Calculated properties

Formula	Symmetry	System	Method	Remark	Result
Ba2HfO4	I4/mmm	(001) surface	G₀W₀@r²SCAN, with the vacuum from r²SCAN	-	EA (G0W0, most stable surface) -0.31 eV; G0W0 ionization potential of the most stable surface 5.02 eV
brownmillerite Ca2Al2O5	-	(1 1 0) surface	G₀W₀@r²SCAN, with the vacuum from r²SCAN	about 2.1 eV more on a face of like energy	EA (G0W0, most stable surface) -0.64 eV; G0W0 ionization potential of the most stable surface 5.76 eV
LiMgPdSn-type TiFeCoAl	-	(1 1 0) surface	band alignment in G0W0 (on r²SCAN's bands)	-	EA (G0W0, most stable surface) 4.00 eV
ZrSiO4	I4_1/amd	(1 0 0) surface	G₀W₀@r²SCAN, with the vacuum from r²SCAN	-	EA (G0W0, most stable surface) 2.28 eV; G0W0 ionization potential of the most stable surface 9.58 eV